DFT (PBEsol) predicts that tetragonal silver gallium sulfide (+1.2% isotropic strain within the (100) plane) has an electron effective mass of 0.13 m₀. TASK predicts that ordered AlP$_{0.2}$Sb$_{0.8}$ (I-4) (pressure: 1.5 GPa) (remark: doubtful) has an electron effective mass of 0.32 m₀. DFT (r2SCAN) predicts that SiO2 (P21/c) (-1.5% biaxial strain in the (100) plane) has an electron effective mass of 0.56 m₀. Experimentally, SiO2 (amorphous) has an electron mass of 0.5 m_e (film, tunnelling effective mass, thermally grown thin oxide, Fowler-Nordheim tunnelling). DFT (r2SCAN) predicts that C4H10N2O4 (P21/c) (remark: doubtful) has an electron effective mass of 3.88 m₀. SCAN gives ordered LaTa$_{0.5}$Nb$_{0.5}$O$_4$ (C2) (+1.6% isotropic strain within the (100) plane) an electron effective mass of 2.47 m₀. DFT (PBEsol) gives MgCdZnSe3 (P63mc) (at 6 GPa) an electron effective mass of 0.12 m₀. DFT (r2SCAN) predicts that double perovskite BYNO (+2.4% isotropic strain within the (001) plane) (remark: doubtful) has an electron effective mass of 0.76 m₀. r²SCAN+rVV10 predicts that La2PbI2 (R-3m) (+0.5% biaxial strain in the (001) plane) (remark: doubtful) has an electron effective mass of 0.38 m₀. DFT (LDA) predicts that Ca$_3$SO$_6$ (R-3) has an electron effective mass of 0.90 m₀. HSE06+D3(BJ) gives C$_{16}$H$_6$S$_6$ (C2/c) (pressure: 3 GPa) an electron effective mass of 2.11 m₀. hybrid DFT (HSE06) gives 2H-BaNiO3 (P63/mmc) (-1% biaxial strain in the (11-20) plane) (remark: doubtful) an electron effective mass of 1.39 m₀. r²SCAN+D4 gives C10H10Br6IN2P (C2/m) an electron effective mass of 0.82 m₀. HSE12 gives CsRbPdSi$_2$ (P3m1) an electron effective mass of 0.38 m₀. DFT (r2SCAN) predicts that MgHg$_2$Be$_2$Te$_5$ (Imm2) has an electron effective mass of 0.13 m₀. vdW-DF3-opt1 predicts that C$_4$H$_3$F$_2$N (Pbca) (pressure: 1 GPa) has an electron effective mass of 0.65 m₀. TASK gives Ga$_2$B$_2$P$_3$Sb (R3m) (+3% isotropic strain within the (0001) plane) an electron effective mass of 0.19 m₀. rev-vdW-DF2 predicts that Li2ZrBr6 (P-31m) (remark: doubtful) has an electron effective mass of 3.03 m₀. GAM gives delta-gallium selenide (+3% shear, axes [1-100] and [11-20]) an electron effective mass of 0.13 m₀. Measurements on unstrained GaSe (phase not stated) find an electron mass of 0.5 m_e (in the basal plane). r²SCAN+D3(BJ) gives C$_{20}$H$_{10}$N$_2$ (P-1) an electron effective mass of 3.05 m₀. GLLB-SC gives AuTaBr$_6$ (R-3) (pressure: 4 GPa) an electron effective mass of 0.79 m₀. TASK gives Cs$_2$TlAlCl$_6$ (Fm-3m) (-1.5% isotropic strain within the (111) plane) (remark: doubtful) an electron effective mass of 0.46 m₀. DFT (r2SCAN) gives M'-lutetium tantalate (P2/c) (+0.75% isotropic strain within the (010) plane) an electron effective mass of 2.01 m₀. DFT (r2SCAN) gives Mn$_4$Si$_7$ (P-4c2) (uniaxially strained by +0.8% along [001]) an electron effective mass of 1.75 m₀. DFT (r2SCAN) gives 1T-hafnium disulfide (P-3m1) (uniaxially strained by +1% along [0001]) an electron effective mass of 0.60 m₀.